Simulation summary

Calculations on a Ge atom occupying a N lattice site in β-Si₃N₄ (on the N site with 3 Si neighbours at a mean 1.73 Å, net spin 0 μB at charge +3 and 1 μB at charge +2, in a metastable form at charge +3) with DFT-HSE06 (remark: a lower electronic state was found; one charge is never the lowest (negative U); one vibration describes it poorly; such barriers missed their lab check, and real ones can be far lower) yield a classical thermal barrier for hole capture from the 1D configuration-coordinate model, starting charge state +2 of 0.42 eV and a Marcus barrier height for hole trapping at the defect with charge +2 of 0.27 eV. With ωB97M-V/SMD//B3LYP-D4, we obtain for aqueous-phase scission of the germanium–oxygen bond in GeH₂(SiH₃)-OH (a molecular model for SiGe) by H₃PO₄ (3 further explicit waters, etchant at 1 mol/L, associative path) (remark: this method missed its lab check) an electronic energy of the reactant complex relative to the isolated reactants of -50.1 kJ/mol, an electronic energy of the first saddle point (Ge–O bond making with H transfer) relative to the separated-reactant asymptote of -10.0 kJ/mol, a ΔE_elec of the intermediate (adduct) vs. separated reactants of -55.7 kJ/mol and a ΔE_el(separated reactants → product complex) of -64.6 kJ/mol. Calculations on the surface reaction CH₃CNCH₃_ads → CH₃CNCH₂_ads + H_ads on NiSi(111), Ni/Si termination with optB88-vdW//rev-vdW-DF2 (remark: not checked against measurements) yield a reaction energy with each species adsorbed separately of 0.11 eV. Calculations on Cu diffusion by exchange with a vacancy in Nb₄N₃ [I4/mmm, no. 139] (on Nb's site, paired with a vacancy of Nb) with PBEsol on r²SCAN geometries (remark: not checked against measurements; activation energies built on it missed their lab check) yield a barrier to migration parallel to the (001) plane of 3.37 eV, an upper bound on the barrier to 3D long-range migration, E_m of 3.75 eV and an energy of the highest solute–vacancy exchange transition state above the lowest-energy solute–vacancy pair of 0.79 eV. Calculations on the gas-phase reaction TaCl4Br → TaCl3Br + Cl with ωB97M-V//PBE0-D3(BJ) yield a DH_298 (bond dissociation enthalpy) of 338.5 kJ/mol, a reaction Gibbs free energy at 298 K and 1 bar of 294 kJ/mol, a reaction Gibbs free energy at 500 K and 1 bar of 264 kJ/mol and a reaction Gibbs free energy at 700 K and 1 bar of 234 kJ/mol. Calculations on an O atom (bonded to 2 In and 1 Zn; 3.13 Å from the defect) at interstitial H (charge -1; as H on metal; nearest metals Zn at 1.8 Å, In at 1.9 Å, Zn at 2.5 Å, Ga at 2.8 Å and In at 3.1 Å) in low-density a-InGaZnO₄ (ρ = 5.53 g/cm³) with DFT-r2SCAN (remark: not checked against measurements; a learned potential made the glass; usually not the lowest form at this charge; without the cell's charged background, about 0.2 eV higher per unit of positive charge; with the core hole its sign may differ) yield an initial-state chemical shift of the O 1s binding energy from its mean in the defect-free film of -0.52 eV and an initial-state contribution to the O 1s binding energy shift, referenced to the same atom with no defect present of -0.02 eV. With PBE0-D3(BJ), we obtain for the gas-phase reaction ReCp(CO)2(PH3) → ReCp(CO)2 + PH3 (remark: not checked against measurements) a DH_298 (bond dissociation enthalpy) of 242.8 kJ/mol and an entropy of reaction, ΔS_rxn (T = 298 K, P = 1 bar) of 154 J/(mol K). Calculations on the Σ5 (110)/(7-10)[001] asymmetric tilt grain boundary in bcc W with DFT-r2SCAN yield a r_max of interstitial sites (site centre to nearest nucleus) of 2.19 Å. Calculations on the band of the bend of OH bonded to two Al (the 2nd highest in wavenumber of 4 such; 2 modes per cell) at the reacting site before the step O-H* + O-MoF5* → (O)2MoF4* + HF (earlier: MoF6 binds at O-H and loses F as HF) on hydroxylated α-Al2O3(0001), with 15.3 bridging OH per nm² (1.4 nm² cell) with r²SCAN+rVV10 (remark: such values missed their lab check in r2SCAN+rVV10) yield a mean harmonic wavenumber weighted by IR intensity of 867 cm⁻¹ and a harmonic wavenumber with deuterium substituted for hydrogen of 666 cm⁻¹. Calculations on an O atom (neighbours Ga at 2.01 Å (which has 5 O), In at 2.03 Å (4 O), In at 2.27 Å (5 O), In at 2.27 Å (5 O); 2.59 Å from the defect) at an O vacancy (charge 0; the missing O was bonded to 4 In; nearest metals In at 1.7 Å, In at 1.9 Å, In at 2.4 Å, In at 2.7 Å and In at 3.6 Å) in amorphous oxide with a metal composition of In:Ga:Zn = 2:1:1 with DFT-r2SCAN (remark: not checked against measurements; a learned potential made the glass; with the core hole its sign may differ) yield an initial-state chemical shift of the O 1s binding energy from its mean in the defect-free film of 0.62 eV and an initial-state contribution to the O 1s binding energy shift, referenced to the same atom with no defect present of 0.54 eV. Calculations on the gas-phase reaction Nb(NtBu)H3 → Nb(NtBu)H2 + H with r²SCAN-D4//PBE0-D3(BJ) (remark: not checked against measurements) yield a DH_298 (bond dissociation enthalpy) of 293.1 kJ/mol. Calculations on a substitutional Ag atom in Si (charge -1, spin 1, about C3v symmetry, nucleus: Si with 4 Si at 2.35 to 2.36 Å, 6.02 Å from the atom with the most spin, mean of 3 alike) with PBEsol on HSE06 geometries (remark: the ground state is unsure) yield a site spin magnetisation (Voronoi-cell integration) of 0.021 electrons. Calculations on a Mg atom occupying an In lattice site in cubic In₂O₃ (on the 24d site with 6 O neighbours at a mean 2.19 Å, with the pure elements as reservoirs) with rev-vdW-DF2 with HSE06 band edges (remark: not checked against measurements) yield a formation energy (E_F = E_g/2) of -0.49 eV and an equilibrium charge state for a mid-gap Fermi level of -1 e. Calculations on an O atom (neighbours Zn at 1.96 Å (which has 4 O), Zn at 2.06 Å (5 O), In at 2.11 Å (4 O), In at 2.17 Å (6 O)) in amorphous oxide with a metal composition of In:Ga:Zn = 2:1:2 (defect-free, quenched sample 1) with LAK ΔSCF on r²SCAN geometries (remark: not checked against measurements; a learned potential made the glass) yield a ΔBE(O 1s) relative to the O mean in the defect-free film of 0.30 eV. Calculations on Zn/Ti co-substituted wurtzite AlN with cation-site fractions of 8.33% Zn and 8.33% Ti ((0001) film at +3% biaxial strain, one quasi-random Al40Zn4Ti4N48 cell) with DFT-PBEsol (remark: not checked against measurements) yield a unit-cell parameter a of 3.239 Å and a unit-cell parameter c of 4.866 Å. Calculations on a complex of a F atom occupying an O lattice site and a Sn atom occupying a Si lattice site in low quartz (SiO₂) (charge 0, spin 1/2, about C1 symmetry, nucleus: F with 1 Si at 1.58 Å, part of the defect, 2.9 Å from the atom with the most spin) with DFT-HSE06 yield a site spin magnetisation (Voronoi-cell integration) of 0.000 electrons.